Simulation summary

r2SCAN+rVV10 run on slab model of the monoclinic HfO2 (111) surface (P21/c, free-standing, 5 cation layers), with 4 × (O added as a peroxide) on each face per 49 Å² cell (remark: not checked against measurements) finished: relative change in interlayer spacing from the bulk value for cation layers 1 and 2 (layer 1 at the surface, mean of the two faces) = 1.0 %, relative change in interlayer spacing from the bulk value for cation layers 2 and 3 (layer 1 at the surface, mean of the two faces) = 0.4 %
r2SCAN+rVV10 run on slab model of the orthorhombic Pca21 Hf0.5Zr0.5O2 (011) surface (free-standing, 8 cation layers), polar axis c, Hf and Zr in alternate planes, 1×2 cell, with 3 × (OH⁻ added on the positive face and H⁺ added on the negative face) per 75 Å² cell (remark: not checked against measurements; it may have no barrier to the lower form; only metastable) finished: relative change in interlayer spacing from the bulk value for cation layers 1 and 2 (layer 1 at the positive face of the polarisation) = -18.3 %, relative change in interlayer spacing from the bulk value for cation layers 2 and 3 (layer 1 at the positive face of the polarisation) = 5.3 %, relative change in interlayer spacing from the bulk value for cation layers 3 and 4 (layer 1 at the positive face of the polarisation) = -3.8 %, relative change in interlayer spacing from the bulk value for cation layers 4 and 5 (layer 1 at the positive face of the polarisation) = -1.1 %, relative change in interlayer spacing from the bulk value for cation layers 5 and 6 (layer 1 at the positive face of the polarisation) = 0.1 %, relative change in interlayer spacing from the bulk value for cation layers 6 and 7 (layer 1 at the positive face of the polarisation) = 0.4 %
r2SCAN+rVV10 run on slab model of the monoclinic ZrO2 (-111) surface (P21/c, free-standing, 3 cation layers), in-plane lattice relaxed, with areas as cut, bare (remark: this method missed its lab check) finished: relative change in interlayer spacing from the bulk value for cation layers 1 and 2 (layer 1 at the surface, mean of the two faces) = 1.5 %